We ran rev-vdW-DF2 on CHCHCCCHCHCCH(ads) on Rh(100) and found that its d(C_ads–Rh_surf), shortest is 1.99 angstrom and its largest C-C bond length inside the adsorbate is 1.46 angstrom.